formula; symmetry; case; functional; remark; result
monoclinic ZrO2; No. 14; substitutional Ga impurity at the Zr site (GaZr), charge +1, spin 1, about C1 symmetry, nucleus: O with 1 Ga at 1.98 Å and 3 Zr at 2.24 to 2.41 Å, 2.86 Å from the atom with the most spin; HSE06; a lower, rearranged state exists; "Fermi contact hyperfine coupling a_iso of ¹⁷O -3.44 MHz; ¹⁷O anisotropic HFCC A_aniso (A∥ = A_iso + 2A_aniso) -4.17 MHz; ¹⁷O quadrupolar coupling constant CQ -2.82 MHz; η_EFG 0.30; local spin population from Voronoi analysis 0.053 electrons; s contribution to the site's PAW-sphere spin magnetisation 0.001 electrons"
monoclinic HfO2; No. 14; Ag at an interstitial site (Ag_i), charge +2, spin 1/2, about Ci symmetry, nucleus: O with 3 Hf at 2.03 to 2.14 Å, 4.74 Å from the atom with the most spin, mean of 2 alike; DD-PBE0 on HSE06 geometries; -; "Fermi contact hyperfine coupling a_iso of ¹⁷O -2.12 MHz; ¹⁷O anisotropic HFCC A_aniso (A∥ = A_iso + 2A_aniso) -1.36 MHz; ¹⁷O quadrupolar coupling constant CQ 0.69 MHz; local spin population from Voronoi analysis 0.008 electrons"
α-Al2O3; R-3c; Ge on Al's site next to La on Al's site, charge 0, spin 1/2, about C1 symmetry, nucleus: O with 2 Al at 1.81 to 1.94 Å, 1 Ge at 1.98 Å and 1 La at 2.15 Å, 1.98 Å from the atom with the most spin; PBEsol on HSE06 geometries; this charge is never the stable one; "Fermi contact hyperfine coupling a_iso of ¹⁷O -35.1 MHz; ¹⁷O anisotropic HFCC A_aniso (A∥ = A_iso + 2A_aniso) -10.3 MHz; ¹⁷O quadrupolar coupling constant CQ 4.30 MHz; local spin population from Voronoi analysis 0.065 electrons"
ordered Hf0.5Zr0.5O2; No. 7; Al-Al pair (AlHf–AlZr), polar orthorhombic phase, Hf and Zr in alternate (001) planes, charge -1, spin 1/2, about C1 symmetry, nucleus: O with 1 Al at 1.95 Å, 1 Hf at 2.04 Å and 1 Zr at 2.17 Å, 2.46 Å from the atom with the most spin; HSE06; this charge is never the stable one; "Fermi contact hyperfine coupling a_iso of ¹⁷O -19.4 MHz; ¹⁷O anisotropic HFCC A_aniso (A∥ = A_iso + 2A_aniso) -16.6 MHz; ¹⁷O quadrupolar coupling constant CQ -1.25 MHz; η_EFG 0.38; local spin population from Voronoi analysis 0.096 electrons; s contribution to the site's PAW-sphere spin magnetisation 0.003 electrons"
alpha-quartz SiO2; No. 154; Al-Li pair (Al_Si–Li_i), charge +1, spin 1/2, about C1 symmetry, nucleus: O with 2 Si at 1.59 to 1.64 Å, 2.58 Å from the atom with the most spin; r2SCAN on HSE06 geometries; "HSE06, which gave the structure, may spread the hole too far; in a test radical the isotropic part was over 25% off the all-electron value"; "Fermi contact hyperfine coupling a_iso of ¹⁷O -4.55 MHz; ¹⁷O anisotropic HFCC A_aniso (A∥ = A_iso + 2A_aniso) -9.72 MHz"